Simulation summary

Compound; Space group; System; Functional; Remark; Result
Heusler TiCu2Al; -; W_Cu, sublattice concentration 1/16; DFT-LDA; -; near-Fermi-level density of states (DOS, window half-width ≈ 0.4 eV) 0.461 states/eV per atom
SrPd2Sb; Pmmn; -; BEEF-vdW; -; near-Fermi-level density of states (DOS, window half-width ≈ 0.4 eV) 0.445 states/eV per atom
Sr2YScAg2S2Se4; C2/m, No. 12; -; HSE06 hybrid DFT; -; calculated band gap 2.12 eV
(010) InAl2AsSb2 surface; Imm2, No. 44; 12.9 Å thick; HISS+SOC; -; calculated lowest direct bandgap 1.927 eV
PtNi3Al4; I4/mmm; (100) surface, 6.2 Å film; HSE06 hybrid DFT; -; work function φ 4.88 eV
Zr2TaSe6; -; Vac_Ta[0] in a sheet, pure-element reservoirs, 36-atom supercell; r2SCAN+SOC; doubtful: it includes the strain energy of another functional's geometry; formation energy E_f 3.58 eV
FeCo4Al3; P4/mmm, No. 123; Fe_Al[0] (site 1 of 2), 32 atoms per supercell; DFT (PBEsol); -; "mean outward relaxation of the nearest neighbours around the defect -0.019 angstrom; largest displacement magnitude among host-lattice atoms 0.019 angstrom"
Nb4Pt; C2/m; (001) surface, 8.2 Å film; r2SCAN meta-GGA; -; near-Fermi-level density of states (DOS, window half-width ≈ 0.2 eV) 1.006 states/eV per atom
(110) V3Al surface; P4/mmm, No. 123; 8.6 Å thick; r2SCAN meta-GGA; -; work function φ 4.77 eV
V4AlSe8; F-43m, No. 216; -; PBEsol+DMFT; -; "largest long-lived d-shell local moment in the paramagnetic state 1.037 Bohr magnetons; largest instantaneous d-shell moment m_inst 2.067 Bohr magnetons; quasi-particle mass in units of the bare band mass 2.455"
Ti2FeIr; P4/mmm, No. 123; Co_Fe, sublattice concentration 1/8; DFT (PBEsol); -; "near-Fermi-level density of states (DOS, window half-width ≈ 0.4 eV) 0.786 states/eV per atom; spin polarization near the Fermi level 27.63 %; total spin magnetic moment of the cell 5.637 Bohr magnetons; largest single-site spin moment (m_max) 1.184 Bohr magnetons"
(11-20) NaLuSe2 surface; R-3m, No. 166; 10.0 Å thick; HSE06 hybrid DFT; -; E_surf 0.77 J m⁻²
Li4Ge2S5O; Cm, No. 8; -; PBEsol0; doubtful: it includes the strain energy of another functional's geometry; formation energy referenced to the Imm2 phases of Li2GeO3 and Li2GeS3 87.56 meV atom⁻¹
Hf2ZrCr2N5; R-3m, No. 166; N_i[0], pure-element reservoirs, 40-atom supercell; r2SCAN meta-GGA; -; formation energy E_f 1.41 eV
(100) RhAl8 surface; I4/mmm, No. 139; 4.2 Å thick; r2SCAN+SOC; -; work function φ 4.30 eV
CrSbSe; P2_13, No. 198; -; PET-OMat-S (machine-learned potential); -; "Voigt–Reuss–Hill shear modulus 39.28 GPa; E_Hill 99.28 GPa; elastic stiffness c11 136.8 GPa; elastic stiffness c12 36.68 GPa; elastic stiffness c44 33.36 GPa; ν (Hill average) 0.264"